1. FeIr$_{2}$Zn in P4/mmm, No. 123, Pt replacing Ir ($\mathrm{Pt_{Ir}}$), 1 in 16: PBEsol+DMFT largest lasting moment of a d shell in the paramagnet 1.450 μB, largest instantaneous moment of a d shell 2.212 μB